First-principles data

Calculations on AgIn in Pmma with PET-OMat-S (machine-learned potential) yield a mixing energy relative to Ag and In in the P63/mmc structure of -15.97 meV/atom.